First-principles data

formula	symmetry	case	lab value	method	remark	electron band mass [m0]
KNa4LiSb2	R-3m	-	-	r2SCAN meta-GGA	-	0.14
α-Si₃N₄	-	-	Si3N4 (amorphous): electron mass = 0.5 m_e (film, approximate value)	PW91	-	0.68
hexagonal BN	-	1.5 GPa	-	GLLB-SC	-	0.61
InGa4P5	Imm2	-	-	TASK	doubtful	0.23